* Zr2Ni2In [Cmmm], (110) face, 15.0 Å film: HSE06 hybrid DFT density of states within about 0.2 eV of the Fermi level 0.576 states/eV per atom
* Mn2FeSn [F-43m]: r²SCAN+rVV10 density of states within about 0.2 eV of the Fermi level 1.039 states/eV per atom, mean Fermi velocity 2.687 10⁵ m/s, spin polarisation near the Fermi level -59.76 %, largest spin moment on one atom 3.623 μB
* W3Mo2Ni [Amm2], (010) face, 9.7 Å film: DFT-LDA density of states within about 0.2 eV of the Fermi level 0.944 states/eV per atom
* NiCuZnAl [F-43m], (110) face, 6.1 Å film: vdW-DF3-opt1 density of states within about 0.2 eV of the Fermi level 0.414 states/eV per atom